First-principles data

With r2SCAN, we obtain for Pb2STe [C2/m, monoclinic] a cell volume per atom of 30.5 Å³/atom.

With PET-OMAD-S (machine-learned potential), we obtain for Al4BP5 [R3m, rhombohedral] a cell volume per atom of 18.7 Å³/atom.

With PBEsol, we obtain for Al3Fe5 [Cmmm, orthorhombic] a cell volume per atom of 11.1 Å³/atom.

Calculations on NbPt4S6Se4 [P3m1, trigonal] (+2.4% uniaxial deformation along [11-20]) with rev-vdW-DF2 yield a cell volume per atom of 19.7 Å³/atom.